Simulation summary

DFT-HSE06 gives BaRu$_2$AsP (I4mm) a lowest optical phonon frequency at Γ (imaginary shown as negative) of 76.75 cm⁻¹.
SevenNet-l3i5 (machine-learned potential) gives Ti$_2$Ni$_3$ (C2/m) (on the lattice of Ti2Pt3) a lowest optical phonon frequency at Γ (imaginary shown as negative) of -42.92 cm⁻¹.
rVV10 gives ZrTiSe$_2$Te$_2$ (P3m1) (-1% uniaxial strain along [11-20]) a lowest optical phonon frequency at Γ (imaginary shown as negative) of 23.75 cm⁻¹.
MACE-MPA-0 (machine-learned potential) predicts that VRuGa (I4mm) has a lowest optical phonon frequency at Γ (imaginary shown as negative) of 158.1 cm⁻¹.
DFT-PBEsol predicts that Au$_3$VS$_3$Se (R3m) has a lowest optical phonon frequency at Γ (imaginary shown as negative) of 32.68 cm⁻¹.
EAM (force field) predicts that TiFe$_4$Au (F$\bar{4}$3m) has a lowest optical phonon frequency at Γ (imaginary shown as negative) of 113.1 cm⁻¹.
DFT-PBEsol gives PdAgZnIn (F$\bar{4}$3m) a lowest optical phonon frequency at Γ (imaginary shown as negative) of 102.6 cm⁻¹.
DFT-r2SCAN predicts that K$_4$H$_2$ClBr (P2/m) has a lowest optical phonon frequency at Γ (imaginary shown as negative) of 56.52 cm⁻¹.
BEEF-vdW predicts that Ag$_2$SbAlTe$_4$ (I$\bar{4}$) has a lowest optical phonon frequency at Γ (imaginary shown as negative) of 19.18 cm⁻¹.
PET-MAD-S 1.6 (machine-learned potential) predicts that BaAg$_2$Br$_8$ (I422) (+2% uniaxial strain along [110]) (remark: doubtful: it relaxed to a cell whose proportions differ from the given one's by over 8%) has a lowest optical phonon frequency at Γ (imaginary shown as negative) of 21.81 cm⁻¹.
MACE-MPA-0+D3(BJ) (machine-learned potential) predicts that chalcopyrite copper aluminum telluride (+3% biaxial strain in the (100) plane, other dimensions held) has a lowest optical phonon frequency at Γ (imaginary shown as negative) of 58.48 cm⁻¹.
DFT-HSE06 predicts that Tl$_2$AsF$_5$ (I4mm) has a lowest optical phonon frequency at Γ (imaginary shown as negative) of -36.14 cm⁻¹.